Calculated properties

PBEsol on HSE06 geometries gives an O vacancy (charge +2; 0.1 Å into the amorphous Al2O3 from the interface; nearest its centre are O at 1.9 Å, Al at 1.9 Å and O at 2.1 Å) in a stack of amorphous Al2O3 on bixbyite In2O3(001) (remark: atoms' shifts narrowly missed their lab check; one small model of the interface; includes a wider rearrangement of the stack) a defect-induced initial-state O 1s core-level shift for one atom 3.3 Å from the defect center of 1.26 eV, a defect-induced initial-state O 1s core-level shift for one atom 3.4 Å from the defect center of 0.26 eV, a defect-induced initial-state Al 2p core-level shift for one atom 3.5 Å from the defect center of 0.76 eV, a defect-induced initial-state In 3d core-level shift for one atom 3.6 Å from the defect center of 0.81 eV and a defect-induced initial-state Al 2p core-level shift for one atom 3.7 Å from the defect center of 0.08 eV.
ωB97M-V/SMD//B3LYP-D4 predicts that the aqueous-phase reaction of H2O2 with the tin silicate model cluster SnF3–OSi(OH)3 that breaks the Sn–O bond but preserves the O–O bond (microsolvated by 3 extra waters, 1 mol/L etchant, metal binds the entering ligand first) (remark: this method missed its lab check; includes the metal's uptake of water; the metal may hold too few waters; forms with a further bridge, which can be much lower, were left out) has an E_el(product complex) − E_el(separated reactants) of -165.9 kJ/mol.
rev-vdW-DF2 gives the CH3O adsorbate on Ir(100) a shortest O–Ir bond length between adsorbate and surface of 2.08 Å, a length of the longest C-H bond within the adsorbed species of 1.11 Å and a r(C–O) within the adsorbate of 1.43 Å.
r²SCAN with a full core hole predicts that an O atom (of a hydroxyl; neighbours In at 2.13 Å (which has 6 O), In at 2.16 Å (6 O); H at 0.985 Å; 0.98 Å from the defect) at interstitial H (charge +1; as a hydroxyl; nearest metals In at 2.5 Å, In at 2.6 Å, In at 2.7 Å, In at 2.7 Å and Ga at 3.2 Å) in a-In-Ga-O (cation ratio In:Ga = 2:1) (remark: such values missed their lab check; a learned potential made the glass) has a change in oxygen K-edge X-ray absorption onset energy from that of the same atom without the defect of 1.42 eV and an O K-edge XANES centroid shift (same atom, with defect minus without) of 0.91 eV.
DFT-PBEsol gives V at the coincidence interface of Cu(111) with bcc Ta(110) (areal solute density 1/0.78 nm⁻², commensurate 14:10 surface cells, θ = 10.2°, ε(Ta) = 3.1%, -2.7%) (remark: the same calculation in r2SCAN missed its lab check; an idealized interface, with no sites tried inside the Ta; the conductor would break within itself first) a ΔW_sep per solute atom (Rice-Wang), solute on the Cu fracture surface, negative for embrittlement of 0.51 eV.
PBEsol on HSE06 geometries gives a S-on-O substitution in beta-Ga2O3 (charge +1, spin 1/2, on the O site with 3 Ga at a mean 1.91 Å, about C1 symmetry, nucleus: Ga with 6 O at 1.92 to 2.06 Å, 3.25 Å from the atom with the most spin) (remark: this charge is never the stable one) a ⁶⁹Ga nuclear quadrupole coupling eQV_zz/h of 7.88 MHz and an integrated spin magnetization in the atom's Voronoi volume of -0.002 electrons.
DFT (r2SCAN) predicts that an O atom (bonded to 2 Ga; 3.50 Å from the defect) at an O vacancy (charge 0; the missing O was bonded to 2 Ga and 1 Zn; nearest metals Ga at 1.2 Å, Ga at 1.5 Å, Zn at 2.7 Å, Ga at 3.5 Å and Zn at 3.6 Å) in amorphous Ga-Zn oxide (Ga:Zn = 2:1) (remark: not checked against measurements; a learned potential made the glass; includes a lasting rearrangement of the glass; with the core hole its sign may differ) has an initial-state O 1s core-level shift (CLS) from the mean O binding energy in the defect-free film of -0.76 eV and an initial-state O 1s core-level binding energy shift relative to the same atom in the defect-free structure of 0.01 eV.
r²SCAN+rVV10 gives an N atom (bonded to 2 C and Ti) of intact adsorbed Ti(NMe2)4 on bare W(110) (coverage 0.88 per nm²) (remark: at best metastable, as a reacted form is lower) a d_min(N–C) of 1.44 Å, a length of the longest nitrogen–carbon bond of 1.45 Å, a N-Ti bond distance of 1.96 Å and a height relative to the topmost heavy atom of the surface before adsorption of 4.5 Å.